Formula  Space group  System  Theory  Computed smallest valence-to-conduction band gap at the same k-point [eV]
gallium niobate  I$\bar{4}$, No. 82  ε_[110] = -1%, uniaxial  HSE06  6.558